DFT results

DFT-PBEsol run on In2AlAsSb2 [Imm2], (0 1 0) facet, 19.8 Å film (remark: doubtful: it includes the strain energy of another functional's geometry) finished: surface energy γ = 0.47 J/m2